First-principles data

Crystal, Space group, Case, Functional, Remark, ΔE_sub [eV]
indium gallium aluminum phosphide (InGa2AlP4), #115, "substitutional O impurity at the P site (OP) (next to 2 Al and 2 Ga), 1 out of 16", r²SCAN+rVV10, doubtful: it includes the strain energy of another functional's geometry, -1.15
HfZrAs2, P-6m2, "Sn substituting for As (next to 6 Zr), 1 in 16", MACE-MPA-0 (machine-learned potential), -, 1.41
Mo-Ru-Al compound MoRu2Al, #225, "substitutional In impurity at the Al site (InAl), 1 out of 8", optB88-vdW, doubtful: it includes the strain energy of another functional's geometry, 2.03
monoclinic HfO2, P21/c, "Bi substituting for Hf, 1 in 8", r²SCAN+rVV10, doubtful: it includes the strain energy of another functional's geometry, 9.10
scandium indium aluminum oxide (ScIn2AlO6), #146, "substitutional Pb impurity at the Sc site (PbSc), 1 out of 4", r2SCAN, doubtful: it includes the strain energy of another functional's geometry, 7.94
TiSnS3Se, P3m1, "Br substituting for Se, 1 in 4", PET-OMat-S+D3(BJ) (machine-learned potential), -, -0.73
Ag-Cu-Ni-Al compound AgCuNiAl, #216, "substitutional Pb impurity at the Al site (PbAl), 1 out of 8", AM05, doubtful: it includes the strain energy of another functional's geometry, 2.09
hafnium titanium gallium arsenide (HfTiGa2As2), #5, "substitutional Nb impurity at the Ti site (NbTi), 1 out of 6", PBEsol, -, 0.15
MgCd2ZnO4, P3m1, "Sb substituting for Mg, 1 in 4", PBEsol, -, 3.54
titanium tantalum oxide (TiTaO4), #65, "substitutional Sb impurity at the Ta site (SbTa), doped at 1 in 4, biaxially strained by -1% in the (100) plane (tetragonal {110})", MACE-MPA-0 (machine-learned potential), -, 4.41
wurtzite aluminum phosphide, -, "substitutional Sn impurity at the Al site (SnAl), 1 out of 18", SCAN, doubtful: it includes the strain energy of another functional's geometry, 2.54
Nb2CN, #187, "substitutional B impurity at the C site (BC), 1 out of 12", LDA, -, 1.38
rock-salt lead telluride, #225, "substitutional Sb impurity at the Te site (SbTe), 1 out of 16", r2SCAN, doubtful, 1.42
GaAlN2, R3m, "Cd substituting for Al, 1 in 7", PBE, doubtful: it includes the strain energy of another functional's geometry, 5.33
WSSe, #156, "substitutional Bi impurity at the Se site (BiSe) (site 1 of 4), 1 out of 12", AM05, doubtful: it includes the strain energy of another functional's geometry, 2.42
GeSiS4, I-4, "B substituting for Ge, 1 in 5", RPBE, doubtful: it includes the strain energy of another functional's geometry, 1.49